DFT results

ωB97M-V/SMD//B3LYP-D4 predicts that the aqueous-phase Ge–Ge cleavage reaction of Ge(GeH₃)(OH)₂-GeH₃ (a cluster model for Ge) with HF (microsolvated by 3 extra waters, 1 mol/L etchant, direct reaction without forming an adduct, not the most favorable path found) (remark: this method missed its lab check; ωB97M-V's barriers for Ge and SiGe are far above those from measured etch rates) has an activation free energy at 25 °C (largest rise from the reactants or any earlier minimum) of 134.9 kJ mol⁻¹.
harmonic transition-state theory on RPBE//rev-vdW-DF2 predicts that CH₂NH* dissociation into CHNH* and H* on the Si-terminated C49-TiSi₂(021) surface (a < c < b) (remark: the surface itself rearranges) has a log₁₀ of the forward rate constant kf (s⁻¹) at 200 °C of 4.9, a log₁₀ of the forward rate constant kf (s⁻¹) at 300 °C of 6.3 and a log₁₀ of the forward rate constant kf (s⁻¹) at 400 °C of 7.4.
transition-state theory on HSE06-D3(BJ)//r²SCAN+rVV10 gives the reaction [C2H3O2]* + MoF6 → F* + [C2H3O2]MoF5 at a full inhibitor layer of acetic acid (bound by AcOH + OH* → C2H3O2* + H2O; 3.4 per nm²) on a-SiO₂ (4.1 OH/nm²) (at a gas pressure of 10 Pa, in a 1.45 nm² simulation cell) (remark: not checked against measurements; an unconfirmed saddle; one patch of a glass that a learned potential made; the separated products may be too high; the slab has a lower form; with estimated vibrations) a log10 of the net turnover frequency in s⁻¹ at 250 °C, neglecting competing reactions of -13.3, a log10 of the net turnover frequency in s⁻¹ at 400 °C, neglecting competing reactions of -10.7 and a log10 of the net turnover frequency in s⁻¹ at 550 °C, neglecting competing reactions of -9.0.
RPBE//rev-vdW-DF2 predicts that the bond scission of adsorbed BHCl that gives BH* and Cl* on iridium (111) (remark: not checked against measurements) has a ΔE_rxn (species adsorbed separately) of -0.49 eV.
DFT-LDA gives layered hexagonal (held flat) AlN with Sc on 41.7% of the cation sites, with the dopants filling whole columns along c (stress-free, Al28Sc20N48 cell) (remark: not checked against measurements) an energy referenced to the wurtzite polymorph of 30.2 meV per formula unit.
LAK on r²SCAN geometries predicts that an O atom (bonded to 4 In; 3.10 Å from the defect) at interstitial H (charge -1; as H on metal; nearest metals Ga at 1.5 Å, Ga at 3.0 Å, In at 3.0 Å, Ga at 3.1 Å and Ga at 3.2 Å) in a-In-Ga-O (cation ratio In:Ga = 3:1) (remark: such values missed their lab check; a learned potential made the glass; usually not the lowest form at this charge) has a ¹⁷O NMR quadrupolar coupling parameter C_Q of 3.80 MHz.
ωB97M-V/SMD//B3LYP-D4 gives the aqueous cleavage of the Si-O bond of Si(OH)3-OTi(OH)3 (a cluster model of a silicate of Ti) by HF with H3O⁺ (3 further explicit waters, etchant at 1 mol/L, its parts already together, associative path) (remark: this method missed its lab check; includes the metal's uptake of water; the metal may hold too few waters; forms with a further bridge, which can be much lower, were left out) an electronic energy of INT3 (adduct) relative to the separated reactants of -57.4 kJ mol⁻¹, an electronic energy of the fourth transition state relative to the separated reactants (Si-O breaks and H transfer) of -31.3 kJ/mol and an electronic energy change from the isolated reactants to the product complex of -69.2 kJ mol⁻¹.
HSE06 hybrid DFT predicts that a H interstitial in B3 AlAs (lowest-energy structure taken separately for each charge) (remark: not checked against measurements) has a change in defect formation energy at -1.5% volumetric strain under hydrostatic deformation, charge state -1, Fermi level at the VBM of 0 meV, a change in defect formation energy at +1.5% volumetric strain under hydrostatic deformation, charge state -1, Fermi level at the VBM of -2 meV, a formation energy shift for q = -1 at EF = EV under -2% in-plane biaxial strain on (001), energetically preferred orientation of -97 meV, a formation energy shift for q = -1 at EF = EV under +2% in-plane biaxial strain on (001), energetically preferred orientation of -138 meV, a strain-induced shift in formation energy for the lowest-energy defect orientation, uniaxial stress along [110], -1% strain, q = -1, EF = E_VBM of -88 meV and a strain-induced shift in formation energy for the lowest-energy defect orientation, uniaxial stress along [110], +1% strain, q = -1, EF = E_VBM of -45 meV.
rev-vdW-DF2 predicts that Si(CH3)(OCH(CH2N(CH3)2)(CH3)) adsorbed on Cu(111) (remark: this method missed its lab check) has a formation energy with respect to gaseous CH₄, SiH₄, H₂O, NH₃ and H₂ of 2.98 eV.
LC-ωPBE-D3(BJ)/SMD//B3LYP-D4 gives the Si-N bond-breaking step in wet etching of SiCN (modeled by the Si(CH₃)(NH₂)₂-NHSiH₃ cluster) by liquid water (associative mechanism, in pure water, 3 extra water molecules treated explicitly) (remark: this method missed its lab check) a G(reactant complex) − G(separated reactants) at 25 °C of 9.5 kJ mol⁻¹, a free energy of the Si–O bond-forming transition state TS1 relative to the isolated reactants at 25 °C of 72.9 kJ mol⁻¹, a ΔG for forming the first intermediate, an adduct, from the separate reactants at 25 °C of -5.2 kJ mol⁻¹, a relative Gibbs energy of TS2 (hydrogen transfer, 25 °C, separated reactants as zero) of 34.5 kJ mol⁻¹, a Gibbs free energy change from the separated reactants to the second intermediate, an adduct, at 25 °C of 27.6 kJ mol⁻¹ and a relative Gibbs energy of intermediate 3 (adduct, 25 °C, separated reactants = 0) of 13.3 kJ mol⁻¹.
PBEsol on rescaled r²SCAN geometries gives RhSi (space group P2₁3, no. 198) (remark: not checked against measurements) a bulk ballistic conductance per unit area along [12̄1] at 300 K of 0.101 ×10¹⁵ S/m².
scalar-relativistic r²SCAN predicts that the S + Fe system (two neutral atoms in free space) (spin-polarized (unrestricted), lowest state found) has a Nα − Nβ at R = 0.5 Å of 0.00, a Nα − Nβ at R = 0.6 Å of 0.00, a Nα − Nβ at R = 0.7 Å of 2, a Nα − Nβ at R = 0.8 Å of 2, a Nα − Nβ at R = 0.9 Å of 2 and a Nα − Nβ at R = 1 Å of 2.
r²SCAN+rVV10//PBE0-D3(BJ) gives the gas-phase reaction Al(CH3CH(CH2)CH3)2(MeCp) → Al(CH3CH(CH2)CH3)(MeCp)(CH3) + CH3CHCH2 (remark: the same calculation in ωB97M-V missed its lab check on main-group barriers; a bond opens before this saddle, over an unknown barrier) a single-step activation enthalpy at 298 K of 152.8 kJ mol⁻¹.
PBEsol (partly with r²SCAN force constants) + T-matrix and Boltzmann transport gives V on C's site in 4H-SiC (space group P63mc) (4H polytype, quasi-cubic (k) C site, neutral, 3 unpaired electrons, V relaxed off the site, like an interstitial beside a vacancy, 1e20 defects/cm³, 300 K, relaxation-time approximation) (remark: the same calculation in r2SCAN missed its lab check; leaves out scattering by the defect's spin or reorientation; from a small supercell, whose images affect the defect strongly) a frequency below which phonons carry 50% of the heat of 2.3 THz and a phonon mean free path Λ corresponding to a normalized cumulative thermal conductivity of 50% of 1800 nm.
HSE06 ΔSCF on r²SCAN geometries gives an In atom (with a share of the trapped electrons; neighbours O at 2.06, 2.13, 2.29 and 2.40 Å; nearest metal In at 2.76 Å; 2.03 Å from the defect) at an O vacancy (charge 0; the missing O was bonded to 4 In; nearest metals In at 2.0 Å, In at 2.1 Å, In at 2.5 Å, In at 2.5 Å and Ga at 3.5 Å) in reduced-density amorphous InGaZnO₄ (ρ = 5.53 g cm⁻³) (remark: not checked against measurements; a learned potential made the glass) an indium 3d core-level binding energy minus its mean value in the film without defects of -0.38 eV.
rev-vdW-DF2 gives the reaction Ru(OH)* + H* → Ru* + H2O* on Ru(0001) (remark: this method missed its lab check; the saddle is only one stage's, and another may be higher; DFT didn't follow the whole path) an Ea relative to separately adsorbed reactants of 1.50 eV.